DFT results

compound & system & theory & remark & ⁶⁷Zn quadrupolar coupling constant C_Q [MHz] \\
\hline
InGaZnO$_4$ in a low-density amorphous state at 5.24 g/cm³ & Zn atom (bonded to 4 O; 3.47 Å from the defect) at an O vacancy holding one H (charge -1; as H on metal; the missing O was bonded to 1 In, 1 Ga and 1 Zn; nearest metals In at 1.5 Å, Ga at 1.7 Å, Zn at 1.9 Å, Zn at 3.4 Å and Zn at 3.4 Å) & HSE06 on r²SCAN geometries & such values missed their lab check; a learned potential made the glass; metals trap two of the electrons, and in HSE06 such forms are almost never as stable as charge +1 & 20.8 \\